Computed values

## Li₄La₄Si₅Ge [Cm]
PBEsol results
mean bond length at the Ge site for 3-fold coordination: 2.487 Å
mean bond length at the Si site for 3-fold coordination: 2.537 Å